Computed values

crystal	symmetry	system	method	remark	result	expt.
(1 0 0)-oriented ordered ZrSi0.5Ge0.5 surface	Pmn21, no. 31	11.5 Å film	GGA-PBEsol	-	avg. NN distance r_NN 2.590 angstrom; z_max − z_min of the slab's atomic positions 9.747 angstrom; separation of the closest pair of atoms 2.463 angstrom	-
NiTe2	C2/m	-	PBE+D3(BJ)	-	unit cell dimension a 6.657 angstrom; cell length b 3.842 angstrom; length of lattice vector c 5.103 angstrom; ρ 7.987 g/cm³; avg. NN distance r_NN 2.575 angstrom; mean interatomic distance between nickel and its 6 nearest neighbouring atoms 2.576 angstrom	NiTe2 (hexagonal, P-3m1): density = 7.575 g/cm³ (300 K)
(0 0 1)-oriented B1 LaP surface	-	9.1 Å film	GGA-PBE	-	workfunction 3.70 eV	-
Sr4H4Br3Cl	I4mm, no. 107	-	GGA-PBE	-	conduction-band effective mass 0.57 m_0	-
CsHSO4	P21/c	F substituting for O (site 3 of 4), 1 in 16	GGA-PBE	-	⟨d⟩ from the doped site to its 2 NNs 1.723 angstrom; relative change in volume per atom 6.090 %	-
SbTiO3	R3m, no. 160	-	GGA-PBEsol	-	volume 12.9 A^3/atom	-
(1 1 0)-oriented zinc-blende BAs surface	-	11.8 Å film	GGA-PBE	-	electron affinity χ 4.95 eV	-
ZrSiC2	R3m	(11-20) surface, 8.2 Å film	LDA	-	ionization energy 3.94 eV	-
(1 0 0)-oriented ordered Ge0.5Si0.5O2 surface	Cmmm, no. 65	12.3 Å film	HSE03	-	electron affinity χ 5.19 eV	-
PbAs2O6	P-31m	(11-20) surface, 10.0 Å film	GGA-PBEsol	-	ionization energy 7.14 eV	-
BiSbSeTe2	R3m, no. 160	2D slab, 1 layer	HSE06@PBE	doubtful	electron affinity χ 4.10 eV	-
Mg3SSeTe	P3m1	(11-20) surface, 8.6 Å film	GGA-PBEsol	doubtful: it includes the strain energy of another functional's geometry	surface energy 0.45 J/m^2	-
AlB3As4	P-43m, no. 215	-	r²SCAN	doubtful: it includes the strain energy of another functional's geometry	formation energy -0.02 eV atom⁻¹	-
LuKF4	R-3m, no. 166	-	GGA-PBEsol	-	volume 15.2 A^3/atom	-
Y2Lu2SO5	C2	-	GGA-PBE	doubtful	directionally averaged hole effective mass (harmonic mean) 1.608 m_0	-
Pb2TeS	P4/mmm	-	r²SCAN	doubtful: so small a gap may close between the k-points	calculated energy gap 0.10 eV	-
Sb4SeTe5	Cm	sheet, 1 layer	PBE0@PBE	-	calculated energy gap 1.62 eV	-
ordered ZnSe0.5S0.5	P2, no. 3	-	HSEsol	-	calculated energy gap 2.19 eV	-
(10-10)-oriented NbHfC2 surface	R-3m, no. 166	4.6 Å film	r²SCAN	doubtful: it includes the strain energy of another functional's geometry	surface energy 4.00 J/m^2	-
CuZrSiAs	P4/nmm, no. 129	-	WC	doubtful: it includes the strain energy of another functional's geometry	formation energy -0.66 eV atom⁻¹	-
wurtzite AlN	P63mc, no. 186	neutral aluminum vacancy defect, 36-atom cell	HSE06@PBE	-	calculated largest spacing between adjacent energy levels near the Fermi level 3.190 eV; calculated occupied-unoccupied gap 0.851 eV; net spin magnetisation per cell 3 μ_B; maximum local spin moment 0.221 μ_B	undoped AlN (wurtzite, P63mc): band gap = 6.2 eV (300 K, direct)
ordered AlAs0.5P0.5	P-4m2, no. 115	-	PET-MAD-S 1.6+D3(BJ) (machine-learned potential)	-	polycrystalline shear modulus in the Voigt-Reuss-Hill approximation 43.56 GPa; isotropic Young's modulus in the Voigt–Reuss–Hill (VRH) scheme 109.5 GPa; mixing energy relative to AlAs and AlP in the F-43m structure 7.380 meV/atom; polycrystalline Poisson's ratio ν (Hill average) 0.256; v_L (polycrystal) 6.545 km s⁻¹; transverse sound velocity v_t of the polycrystalline aggregate 3.747 km s⁻¹	-
In4AlGaSe6	-	sheet	HSE06@PBE	doubtful	electron affinity χ 3.88 eV	-
HfTiNbN3	Imm2	-	MACE-MPA-0 (machine-learned potential)	-	polycrystalline shear modulus in the Voigt-Reuss-Hill approximation 90.50 GPa; isotropic Young's modulus in the Voigt–Reuss–Hill (VRH) scheme 243.6 GPa; polycrystalline Poisson's ratio ν (Hill average) 0.346; v_L (polycrystal) 6.447 km s⁻¹; transverse sound velocity v_t of the polycrystalline aggregate 3.129 km s⁻¹; Debye temperature Θ_D from the average sound velocity 473.3 K	-